DFT results

Within PET-OMat-S (machine-learned potential), Ti3Ru5RhAl3 in P4mm is found to have an atomic volume of 14.1 Å^3/atom.
Ba₂Ag₂PBi in #187 (+0.75% biaxial strain in the (11-20) plane) was studied in PET-MAD-S 1.6 (machine-learned potential), where its energy difference ΔE with respect to the unstrained lattice equals 0.615 meV atom⁻¹ and its avg. in-plane stress (+ = tension) equals 0.482 GPa.
Al5Ga3N8 in P-4 (-3.6% biaxial strain in the (100) plane, other dimensions held) was studied in DFT (PBE), where its computed E_g equals 3.30 eV.
V₄CuCaO₁₂ in #2 (-0.75% biaxial strain in the (001) plane) was studied in DFT (PBE), where its unit-cell edge length a equals 5.385 Å, its lattice constant b equals 6.957 Å, its c equals 7.267 Å, its volumetric mass density equals 3.343 g cm⁻³, its average nearest-neighbor distance equals 1.762 Å and its smallest first-neighbour distance of oxygen equals 1.634 Å.
Within DFT (PBE), WSnO₅ in #25 is found to have an enthalpy of formation of -1.72 eV atom⁻¹.
MoW₂Si₆ in #21 (+4.5% shear strain between [001] and [010]) was studied in DFT (PBEsol), where its energy difference ΔE with respect to the unstrained lattice equals 12.43 meV atom⁻¹ and its shear stress component equals 6.649 GPa.
Within GFN1-xTB (tight binding), ordered Si₀.₅Ge₀.₅ in #53 (-1% biaxial strain in the (001) plane) is found to have a wavenumber of the lowest-lying optical phonon at the Brillouin zone centre (negative if imaginary) of 63.74 cm⁻¹.
ordered Sn₀.₅Ge₀.₂₅Si₀.₂₅O₂ in #10 (+0.75% biaxial strain in the (001) plane) was studied in rigid-ion Morse (force field), where its atomic volume equals 10.4 Å^3/atom.
Within r²SCAN+D3(BJ), ordered W₀.₂₅Mo₀.₇₅S₂ in #25 is found to have a reciprocal of the direction-averaged inverse hole effective mass of 0.709 mₑ.
Within MACE-MPA-0 (machine-learned potential), Li2PdI6 in I4/mmm (remark: doubtful: it relaxed to a cell whose proportions differ from the given one's by over 8%) is found to have an enthalpy of formation of -0.58 eV atom⁻¹.
Within DFT (PBEsol), ordered Ge₀.₅Sn₀.₅O₂ in #187 is found to have an enthalpy of formation of -1.36 eV atom⁻¹.
ordered SnS₀.₅Se₀.₇₅Te₀.₇₅ in #156 was studied in PBE+D3(BJ), where its electronic DOS in a window of about ±0.4 eV centered on the Fermi energy equals 0.315 states/eV per atom.